Sb2AsS2 (C2/m), Au substituting for Sb (3-fold site), 1 in 12 by rVV10 -> density of states within about 0.4 eV of the Fermi level 0.164 states/eV per atom
cubic Sn1 Ti3 (Pm-3m), Au at the Sn position, 1 out of 8 by r2SCAN -> lattice constant a 4.139 Å, mean distance from the doped site to its 12 nearest neighbours 2.904 Å, change in volume per atom -1.123 %
ScHfAu4 (C2/m) by PBEsol -> volume 17.9 Å³/atom
In1 Sc2 Zr1, slab model of the (100) surface, approximately 13 Å in thickness, {110}-oriented in the parent tetragonal frame, lithium in place of the outermost scandium by r2SCAN -> density of states within about 0.2 eV of the Fermi level 1.369 states/eV per atom
hexagonal Al2 Pt3 Sc1(10-10) surface (P6_3/mmc), 11.1 Å thin film by LDA (remark: doubtful: it includes the strain energy of another functional's geometry) -> surface energy 2.33 J/m2
Co3Si (P63/mmc), Ag substituting for Si, 1 in 6 by PBEsol -> substitution energy 3.76 eV
Ga3Al19In2Sb24 (P3), far pair by PET-OMat-S+D3(BJ) (machine-learned potential) -> interaction energy of the pair (negative for attraction) -0.004 eV
orthorhombic Ag3 P1 Se4 (Pmn2_1), Cr at the Ag position (site 2 of 2), 1 out of 12 by HSE06 -> calculated widest gap near the Fermi level 0.696 eV, calculated gap between filled and empty levels 0.696 eV, net spin moment of the cell 5 μB, largest spin moment on one atom 4.085 μB
tetragonal La1 P1 Rh1 (I4_1md), Sr at the La position, 1 out of 10 by r2SCAN -> substitution energy 1.11 eV
orthorhombic Bi1 In1 O3(001) surface (Pnma), 11.2 Å thin film by HSE06 -> calculated band gap 3.41 eV
monoclinic Bi2 Se1 Te2 (C2/m) by r2SCAN+D3(BJ) -> calculated band gap 0.53 eV; vs lab value: Bi2 Se1 Te2 (R-3m): band gap 0.3 eV
Zr4InTe8 (R-3m) by PBEsol -> density of states within about 0.4 eV of the Fermi level 0.408 states/eV per atom